Computed values

Sr-Au-Ga-Sn compound Sr₂Au₄GaSn₃ in P4̄m2, tetragonal / r²SCAN / interband imaginary permittivity ε″ at 0.5 eV 47 / interband imaginary permittivity ε″ at 0.75 eV 34 / interband imaginary permittivity ε″ at 1 eV 23 / interband imaginary permittivity ε″ at 1.25 eV 19 / interband imaginary permittivity ε″ at 1.5 eV 21 / interband imaginary permittivity ε″ at 2 eV 15
NaCmSiO₄ in Pnma, orthorhombic / r²SCAN / volume 14 Å3/atom
Ta-Nb-Zn compound TaNb₂Zn in P4/mmm, tetragonal / r²SCAN / magnitude of the Nb quadrupole coupling constant 36.0 MHz / highest ν_NQR(Nb) 6.00 MHz / electric field gradient V_zz at Zn -1.71 ×10²¹ V/m² / EFG asymmetry parameter η at the Zn site 0.00 / magnitude of the Zn quadrupole coupling constant 5.05 MHz / highest ν_NQR(Zn) 1.51 MHz
Mg-Ti-Co compound MgTiCo₂ in P4/mmm, tetragonal / r²SCAN / Ti-3d N(E_F) per eV per Ti atom 0.21 / Co-3d N(E_F) per eV per Co atom 0.18
Mg5HfIn6 in Immm / r²SCAN / interband imaginary permittivity ε″ at 0.5 eV 95 / interband imaginary permittivity ε″ at 0.75 eV 72 / interband imaginary permittivity ε″ at 1 eV 59 / interband imaginary permittivity ε″ at 1.25 eV 44 / interband imaginary permittivity ε″ at 1.5 eV 37 / interband imaginary permittivity ε″ at 2 eV 27
RuOF3 in P212121 / r²SCAN / single-crystal elastic constant C11 44.2 GPa / single-crystal elastic constant C12 23.8 GPa / single-crystal elastic constant C13 8.0 GPa / single-crystal elastic constant C22 132 GPa / single-crystal elastic constant C23 36.3 GPa / single-crystal elastic constant C33 86.0 GPa
cesium erbium sulfide (CsErS₂) in P6₃/mmc, hexagonal / r2SCAN+rVV10 / average electron effective mass 0.48 m_0
AgCuSe in C2/m / r²SCAN / electric field gradient V_zz at Se -8.21 ×10²¹ V/m² / EFG asymmetry parameter η at the Se site 0.20